Simulation summary

Compound & Space group & System & Functional & Remark & Result \\
\hline
wurtzite AlN & P63mc & Ag on Al's site, charge +1, 3 unpaired electrons, no free-carrier scattering, 1e20 defects/cm³ & r²SCAN + T-matrix and Boltzmann transport & this method missed its lab check on dopants that give free carriers; the defect's scattering is probably a little low; leaves out scattering by the defect's spin or reorientation & κL (⊥ c, 300 K) 120 W m⁻¹ K⁻¹; κL ∥ c at 300 K 124 W m⁻¹ K⁻¹ \\
*CoI₂ → *CoI + *I on the Co/Si-terminated CoSi₂(110) facet & - & - & RPBE//rev-vdW-DF2 & this method puts whole depositions too far uphill & reaction energy with each species adsorbed separately -0.99 eV \\
zinc-blende gallium(III) phosphide & - & N-H pair (N(P)–Hᵢ), charge +1, C3v symmetry, local vibrational mode: the 3rd highest of 4, 2-fold degenerate & RPBE at r²SCAN's lattice & - & ω_harm (64-site cell, 1 k-point) 446 cm^-1 \\
diamond cubic silicon & #227 & Au-Bi pair (Au(Si)–Bi(Si)), charge -1, spin 1/2, about C1 symmetry, nucleus: Si with 3 Si at 2.32 to 2.36 Å and 1 Au at 2.38 Å, with the most spin & DD-PBE0 on HSE06 geometries & - & N↑ − N↓ in the atom's Voronoi cell 0.185 electrons \\
bare wurtzite ZnO(10-10) & - & C atom (in C5H7O2; bonded to O and 2 C; one of 2 alike) of reacted acetylacetone (enol) (split into C5H7O2 (on Zn) and H (on O)), coverage 0.75 per nm² & HSE06 ΔSCF on r²SCAN+rVV10 geometries & other products may be lower; less sure, as electrons probably drifted into a level that the hole pulls down & C 1s core-level binding energy (CLBE, from the surface's pre-adsorption vacuum level, aligned to one measured peak) 292.29 eV \\
Al–N bond cleavage in AlCl₂(H₂O)-NH₂ (a cluster model of AlN) by HCl in aqueous solution & - & route starting with metal binding of the new group, in 1 M pre-associated etchant with 3 extra explicit solvent waters & PBE0-D3(BJ)/SMD//B3LYP-D4 & this method missed its lab check; includes the metal's uptake of water; the metal may hold too few waters & relative Gibbs energy of the pre-reactive complex (25 °C, separated reactants as zero) -36.7 kJ mol⁻¹; first transition-state free energy referenced to the reactants at infinite separation (aluminum–chlorine bond formation, 25 °C) 7.3 kJ mol⁻¹; Gibbs free energy change from the separated reactants to the bond-intact intermediate bearing a new non-water ligand on the metal center at 25 °C -10.7 kJ mol⁻¹; Gibbs free energy of TS2 (Al–N bond cleavage with H transfer) relative to the separated reactants at 25 °C 47.7 kJ mol⁻¹; ΔG of the product complex vs. separated reactants (25 °C) -22.9 kJ mol⁻¹ \\
TaFI₄ + HF → TaF₂I₃ + HI (gas-phase protonolysis) & - & - & ωB97M-V//ωB97X-D3(BJ) & - & transmission coefficient κ (Eckart tunneling, highest TS, 100 °C) 1.3; transmission coefficient κ (Eckart tunneling, highest TS, 200 °C) 1.2; transmission coefficient κ (Eckart tunneling, highest TS, 300 °C) 1.1; transmission coefficient κ (Eckart tunneling, highest TS, 400 °C) 1.1 \\
gallium(III) arsenide (GaAs) & #216 & Mn on Ga's site at the Ga core of the perfect 60° dislocation, Burgers vector 1/2⟨110⟩, line along ⟨110⟩, glide plane (111), core structure: glide set, with a 5/7 ring and a single period, one defect per 16.0 Å of line & dielectric-dependent r²SCAN hybrid on r²SCAN geometries & the same calculation in r2SCAN missed its lab check in Si; includes the potential of a charged line, which depends on the cell & Eb to the dislocation (q = -1, Eb > 0 attractive) 0.62 eV \\